At the a dielectric-dependent hybrid + spin-orbit coupling level, the interface of BaSnxGe1−xO3 (x = 0.5) with KxNa1−xTaO3 (x = 0.5), pseudomorphic on SrTiO3(001) shows a valence band offset (BaSn0.5Ge0.5O3 relative to K0.5Na0.5TaO3) of 0.050 eV, a computed bandgap of BaSn0.5Ge0.5O3 of 2.625 eV and a computed bandgap of K0.5Na0.5TaO3 of 4.009 eV. According to r2SCAN+rVV10 with HSE06 band edges, Nd2O2Se(0001) grown on Ca3GeO(110) (remark: 4f levels left out) has a valence band offset (Nd2O2Se relative to Ca3GeO) of -2.57 eV and a conduction band offset (Nd2O2Se relative to Ca3GeO) of -0.20 eV. According to r2SCAN+rVV10, F-43m BeS(110) on Pbam Pb3O4(100) has a work of separation W_sep of 0.71 J/m^2, a minimum distance across the interface d_min of 1.61 Å and an interface dipole barrier of 0.96 eV. At the r2SCAN+rVV10 with HSE06 band edges level, Ca4P2O(001) grown on Ca2Sn(100) shows a valence band offset (Ca4P2O relative to Ca2Sn) of -1.28 eV and a conduction band offset (Ca4P2O relative to Ca2Sn) of 0.38 eV. According to r2SCAN meta-GGA, GdB6 on an InGaP2(001) substrate has an interfacial energy per unit area (γ_int) of 0.46 J/m^2. According to r2SCAN+rVV10 with HSE06 band edges, ML antimonene contacted by Cu(110) (remark: this method failed a lab check: a barrier's change between two contacts, against spectra) has an n-type SBH of 0.632 eV and a p-type SBH of 0.838 eV. At the r2SCAN+rVV10 level, Fe(110) on top of Nb2O5(100) (remark: this method failed a lab check: a work of adhesion's change between two substrates) shows a work of separation W_sep of 1.93 J/m^2, a Wad (capped at 2γ_metal) of 1.93 J/m^2 and a wetting angle of 109 °. According to r2SCAN+rVV10 with HSE06 band edges, Pmn21 WTe2(001) on F-43m LuNiSb(110) (remark: this method failed a lab check: a barrier's change between two metals on one substrate) has an n-type SBH of 0.40 eV and a p-type SBH of -0.05 eV. At the r2SCAN+rVV10 with HSE06 band edges level, the YMg(111)/Nb2O5(100) contact (remark: this method failed a lab check: a barrier's change between two metals on one substrate) shows an n-type SBH of 0.35 eV and a p-type SBH of 3.75 eV. According to r2SCAN meta-GGA, NiSi2 on a Si(111) substrate, with Li segregation has an interfacial energy per unit area (γ_int) of 0.15 J/m^2. According to r2SCAN+rVV10, TaSe3(10-1) grown on Rb2TeCl6(111) has a minimum distance across the interface d_min of 3.45 Å and an interface dipole barrier of 0.08 eV. According to r2SCAN with hybrid band edges, the a-Si0.7Zr0.3O1.45N0.36/ML WSe2 insulator-semiconductor interface (remark: a learned potential made the glass; this method failed its lab check) has a conduction-band offset ΔEc (Si0.7Zr0.3O1.45N0.36 relative to WSe2) of 1.341 eV and a valence-band offset ΔEv (hole barrier) of 3.385 eV. According to r2SCAN meta-GGA, phosphorus impurity on the Si site at a graded Si(110)/SiO2 interface (incorporated dose: 1.59x10^14 at/cm2) (remark: a nearly equal site gives another shift; energies inside the oxide are probably several eV too high; an idealized interface; this method failed its lab check) has an energy of the substitutional solute deep inside the Si region, relative to the primary interface site of 0.01 eV, an energy on the substitutional site in the fifth atomic layer of Si relative to the main interface site of 0.02 eV, an E_rel (substitutional, Si atomic layer 2, main interface site = 0) of 0.00 eV, an E(Si site, 1st atomic layer of Si) − E(main interface site) of 1.13 eV, an energy change on moving the impurity from the main interface site to the Si site in the bulk of SiO2 of 4.83 eV and an energy change on moving the impurity from the main interface site to the O site in the bulk of SiO2 of 1.07 eV. According to r2SCAN+rVV10, AlGa3N4(010) [wurtzite (11-20)] grown on cubic ZnS(100) has a work of separation W_sep of 1.63 J/m^2, a minimum distance across the interface d_min of 1.92 Å and an interface dipole barrier of 0.57 eV. At the r2SCAN+rVV10 level, ML WS2 contacted by W(110) shows a work per unit area to rigidly separate the interface of 1.541 J/m^2, an interfacial spacing of 2.379 Å, a WF of the contact of 4.904 eV and an E_vac(with sheet) − E_vac(without sheet) of -0.375 eV. According to r2SCAN+rVV10, Ca3SiO(110) grown on hexagonal MoS2(0001) has a work of separation W_sep of 0.83 J/m^2, a minimum distance across the interface d_min of 2.34 Å and an interface dipole barrier of -1.96 eV.